Computed values

| crystal | space group | case | method | remark | result |
|---|---|---|---|---|---|
| polar orthorhombic HfO₂ (space group 29) with cation-site Er at 6.25% and compensating O vacancies on 1.56% of the O sublattice | - | (001) film at -2% biaxial strain, one quasi-random Hf30Er2O63 cell, single domain, axis 1 the long one and 3 along the polarization as counted from fluorite | DFT-PBEsol | not checked against measurements | clamped-film piezoelectric coefficient d33,f along the film normal -1.79 pm/V |
| CHNH* → CH* + NH* on Mo(110) | - | - | r2SCAN+rVV10//rev-vdW-DF2 | not checked against measurements | reaction energy at infinite separation of the adsorbed species -1.21 eV |
| 4L-MoS₂ (AbA BcB CaC AcA) | - | sites lettered from the bottom, anions in capitals | rev-vdW-DF2 with spin-orbit coupling | not checked against measurements | layer-projected weight of the conduction band minimum (CBM) on layer 1 from the bottom 32 %; layer-projected weight of the conduction band minimum (CBM) on layer 2 from the bottom 40 %; layer-projected weight of the conduction band minimum (CBM) on layer 3 from the bottom 22 %; layer-projected weight of the conduction band minimum (CBM) on layer 4 from the bottom 7 % |
| an adlayer of acac on Ru(0001) | - | 1.59 nm² cell, acac: acetylacetonate | rev-vdW-DF2 | not checked against measurements | average formation energy per adsorbate at a coverage of 0.6 nm⁻², relative to gas-phase CH₄, H₂O and H₂ 3.56 eV; average formation energy per adsorbate at a coverage of 1.3 nm⁻², relative to gas-phase CH₄, H₂O and H₂ 3.57 eV; average formation energy per adsorbate at a coverage of 1.9 nm⁻², relative to gas-phase CH₄, H₂O and H₂ 3.62 eV; average formation energy per adsorbate at a coverage of 2.5 nm⁻², relative to gas-phase CH₄, H₂O and H₂ 3.84 eV; average formation energy per adsorbate at a coverage of 3.1 nm⁻², relative to gas-phase CH₄, H₂O and H₂ 3.97 eV; average formation energy per adsorbate at a coverage of 3.8 nm⁻², relative to gas-phase CH₄, H₂O and H₂ 4.31 eV |
| copper dialuminide | I4/mcm | Br at a vacancy trap on the Cu sublattice, Br next to 6 Al and 2 Cu, one Al atom moved from its own site to a site of Cu, including the vacancy's formation, Br taken from HBr with release of H2, removed Cu referred to the pure element | RPBE on rescaled r2SCAN geometries | not checked against measurements | solution energy without ZPE correction 2.89 eV; E_sol incl. r2SCAN ZPE 2.89 eV |
| amorphous SiO2 with 4.1 OH per nm² | - | Zr atom (in a molecule with no bond to the surface; bonded to 3 N and 5 C) of intact adsorbed ZrCp(NMe2)3, coverage 0.69 per nm² | r2SCAN+rVV10 | one small patch, and a learned potential made the glass; the surface is metastable, as it has a lower form; at best metastable, as a reacted form is lower | smallest bond length d(Zr–N) 2.03 angstrom; max. Zr-N bond distance 2.14 angstrom; smallest bond length d(Zr–C) 2.52 angstrom; max. Zr-C bond distance 2.54 angstrom; z coordinate relative to the highest non-hydrogen atom of the slab without adsorbate 2.1 angstrom |
| a free-standing (010) film of 5 cation layers cut from monoclinic (P21/c) HfO2 | - | bare | r2SCAN+rVV10 | the same calculation in HSE06 missed its lab check; it may have no barrier to the lower form; only metastable; the k-mesh can miss a band edge | ionisation energy I from bulk Ev at the face with higher E_vac 8.27 eV; bulk-referenced IP of the surface with the lower vacuum energy 8.19 eV |
| neutral Tc atom interacting with a neutral Pt atom in vacuum | - | lowest electronic state found, head-on collision, by centre-of-mass energy | scalar-relativistic r2SCAN | not checked against measurements | classical turning point at 300 eV 0.961 angstrom; classical turning point at 1000 eV 0.731 angstrom; classical turning point at 3000 eV 0.536 angstrom |
| a-InGaZnO₄ cooled at a rate of 270 × 10¹² K/s | - | O atom (bonded to 2 In, 1 Ga and 1 Zn; 3.55 Å from the defect) at interstitial H (charge +1; as a hydroxyl; nearest metals Zn at 2.5 Å, In at 2.8 Å, In at 2.8 Å, Ga at 3.0 Å and In at 3.1 Å) | LAK on r2SCAN geometries | such values missed their lab check; a learned potential made the glass | nuclear quadrupole coupling constant C_Q of ¹⁷O 3.22 MHz |
| neutral K atom interacting with a neutral Ti atom in vacuum | - | lowest electronic state found, spin-unrestricted | scalar-relativistic LDA | unlike r2SCAN's | net number of unpaired spins at a separation of 0.25 Å 1; net number of unpaired spins at a separation of 0.3 Å 1 |
| bare rutile SnO2(110) | - | ordered monolayer of the thiol C12H26S (R-SH → RS* + H*, R = dodecyl, H* on a surface anion), 4.66 molecules per nm², 2 per cell | rev-vdW-DF2 | not checked against measurements; sensitive to the slab's thickness; the slab's gap closes, so charge may pass between its sides | reaction energy per molecule relative to the uncoated surface and gas-phase molecules (negative = favorable) -2.14 eV; area-normalized reaction energy with respect to the uncoated substrate and the vapor (negative values favorable) -10.0 eV/nm² |
| amorphous SiO₂ (OH/Si = 1/6, modeled as Si₃₆O₇₅H₆) | - | reaction Si-O + H2O → Si-OH + H-O of one molecule with one Si-O bond, at one 1.62 Å bond picked as typical, with the attacked Si bonded to 4 O, and the leaving O to 2 Si at an angle of 142° to the bond | r2SCAN+rVV10 | this method missed its lab check on reaction energies; the glass is a bond-switching model | free energy change of the reaction at 25 °C with every gaseous species at 1 bar 0.61 eV; free energy change of the reaction at 400 °C with every gaseous species at 1 bar 1.24 eV; free energy change of the reaction at 900 °C with every gaseous species at 1 bar 2.03 eV |
| O3≡Si• dangling bond near the SiO₂/Si₀.₇₅Ge₀.₂₅(001) interface, with the Si₀.₇₅Ge₀.₂₅ pseudomorphically strained to Si | - | 3.6 Å into the amorphous SiO2 from interface 2, total charge +1, reaction: Si-H + H on an anion → bare Si + H2 | HSE06 + transition-state theory with a kT/h prefactor | one path at one site in one model; this method missed its lab check | log10 of the ZPE-corrected forward rate constant in s⁻¹ at 125 °C 5.3; log10 of the ZPE-corrected forward rate constant in s⁻¹ at 400 °C 8.6; base-10 logarithm of the reverse rate constant (s⁻¹) including zero-point energy at 125 °C 8.5; base-10 logarithm of the reverse rate constant (s⁻¹) including zero-point energy at 400 °C 10.5 |
| F in place of one Ta atom 0.8 Å below the Si-terminated TaSi2(10-12) surface | - | F relaxes off the site | rev-vdW-DF2 | this method missed its lab check on pure metals; metastable, as the impurity lies lower away from the site | incorporation energy of F in place of Ta (F supplied by gaseous HF minus ½ H₂, displaced atom going to crystalline Ta) 1.50 eV; energy of segregation from the corresponding site 4.2 Å deep to this site (negative if favorable) -2.69 eV |
| (0001)-oriented β-Si₃N₄ with 6.0 NH₂ and 6.0 NH surface species per nm² | - | band of the symmetric Si-H stretch of SiH2 bonded to I and N (one mode per cell) at the reacting site after the step N-H* + SiH2I2 → N-SiH2I* + HI, 1.5 nm² cell | rev-vdW-DF2 | not checked against measurements; the product may have lower forms | IR intensity per cell from the dynamic dipole normal to the surface 11 km/mol |
| V_O defect in the interface region of a-Al₂O₃ on a-InGaZnO₄ | - | 1.2 Å into the amorphous Al2O3 from interface 1, total charge +1, reaction: H in the O vacancy → the vacancy + H on a nearby anion | DFT-r2SCAN | one path at one site in one model; the reactants have a lower arrangement; the products have a lower arrangement; only H's modes are counted; not checked against measurements | zero-point vibrational energy (ZPVE) correction to the forward barrier height, with H -0.090 eV; zero-point energy contribution to the forward reaction barrier for deuterium -0.064 eV; ZPVE correction to the reverse reaction barrier with H -0.171 eV; zero-point correction to the reverse barrier with deuterium -0.121 eV; ZPE(final state) − ZPE(initial state), H isotope 0.080 eV; ΔZPE of reaction for D 0.057 eV |
| diamond cubic Si | Fd-3m | As on Si's site next to Ge on Si's site, charge +1 | DFT-r2SCAN | such values missed their lab check; one k-point can split like atoms by about 0.3 eV; the frozen core may make Si's shifts 10 to 20% too large | initial-state chemical shift of the Si 2p binding energy with respect to the defect-free host, averaged over 3 atoms located 3.0 Å from the center of the defect 0.38 eV; initial-state chemical shift of the Si 2p binding energy with respect to the defect-free host, averaged over 3 atoms located 3.1 Å from the center of the defect 0.80 eV; initial-state chemical shift of the Si 2p binding energy with respect to the defect-free host, averaged over 2 atoms located 4.0 Å from the center of the defect 0.32 eV; initial-state chemical shift of the Si 2p binding energy with respect to the defect-free host, averaged over 3 atoms located 4.8 Å from the center of the defect 0.23 eV; initial-state chemical shift of the Si 2p binding energy with respect to the defect-free host, averaged over 3 atoms located 4.9 Å from the center of the defect 0.30 eV |
| Cl loss from HfCl₂* to give HfCl* and Cl* on the Si-terminated (210) facet of HfSi (axis convention b < c < a) | - | - | harmonic transition-state theory on optB88-vdW//rev-vdW-DF2 | the same calculation in rev-vdW-DF2 missed its lab check on barriers | log10 of the rate constant of the forward reaction in s⁻¹ at 200 °C -1.1; log10 of the rate constant of the forward reaction in s⁻¹ at 300 °C 1.4; log10 of the rate constant of the forward reaction in s⁻¹ at 400 °C 3.1; 300 °C reverse rate constant per site at unit coverages, log10(k/s⁻¹) 9.9 |
| H₃O⁺-assisted cleavage of the Si–N bond of Si(NHSiH₃)₃-NH₂ (a Si3N4 model cluster) by HF in water | - | 3 further explicit waters, etchant at 1 mol/L, its parts already together, associative path | PBE0-D3(BJ)/SMD//B3LYP-D4 | this method missed its lab check | free energy of the pre-reaction complex with respect to the isolated reactants at 25 °C -34.3 kJ mol⁻¹; G(TS1) − ΣG(isolated reactants) at 25 °C (Si–F bond formation and 2 H transfers) -1.1 kJ mol⁻¹; ΔG for forming the first intermediate, an adduct, from the separate reactants at 25 °C -50.6 kJ mol⁻¹; free energy of the hydrogen-transfer transition state TS2 with respect to the isolated reactants at 25 °C -50.5 kJ mol⁻¹; free energy of intermediate 2 (an adduct) with respect to the isolated reactants at 25 °C -68.7 kJ mol⁻¹; Gibbs free energy change from the isolated reactants to transition state 3 (silicon–nitrogen bond scission) at 25 °C -27.4 kJ mol⁻¹ |
| interstitial hydrogen in amorphous indium gallium oxide (In:Ga = 1:1) | - | charge -1, as a hydroxyl whose O is bonded to In at 2.11 Å, In at 2.18 Å, In at 2.27 Å, with the next O 1.54 Å from H | DFT-r2SCAN | a learned potential made the glass; this method's wavenumbers just missed their lab check | calculated harmonic O-H stretch frequency 3035 cm⁻¹; R_O-H 0.995 angstrom; Bader charge of H 0.62 e |
| amorphous Al2O3 with 7.2 OH per nm² | - | etch step *Al + *OH + HF(g) + H2O(g) → *Al-F + H2O(g) + H2O(g) (HF turning OH into H2O, with H2O as the proton's relay), 1.11 nm² cell | ωB97M-V//r2SCAN+rVV10 | not checked against measurements; a better way to the gas may need less; one patch of a glass that a learned potential made; the surface is metastable, as it has a lower form | total desorption energy of both volatile products 0.95 eV |
| adsorbate-free Ir(111) | - | surface Ir atom (bonded to H and 9 Ir; level with the adsorbate-free surface's top heavy atom; one of 6 alike) beside reacted RuCp2 (split into C10H8Ru (on Ir) and 2 × H (on Ir)), coverage 0.98 per nm² | r2SCAN ΔSCF on r2SCAN+rVV10 geometries | its lab check passed, but had no case like this; other products may be lower | Ir 4f7/2 BE (vs. EF, one-point calibration to experiment) 60.33 eV; ΔEB(Ir 4f7/2) relative to the substrate line -0.48 eV; initial-state contribution to the substrate-referenced iridium 4f7/2 binding-energy shift -0.49 eV; final-state contribution to the Ir 4f7/2 core-level shift relative to the substrate peak 0.01 eV |
| gas-phase dissociation ZnEt(SMe) → Zn(SMe) + C2H5 | - | - | CCSD(T)//ωB97X-D3(BJ) | not checked against measurements | bond strength (BDE, 0 K) 2.97 eV |
| polar orthorhombic Hf₀.₅Zr₀.₅O₂ (space group 29) with cation-site Mg at 3.12% and compensating O vacancies on 1.56% of the O sublattice | - | (001) film at -1% biaxial strain, one quasi-random Zr16Hf15MgO63 cell, uniform polarization reversal through the tetragonal structure | r2SCAN+rVV10 | - | volume per cation site (TS) 33.02 Å³; calculated bandgap energy (at the transition state) 4.48 eV |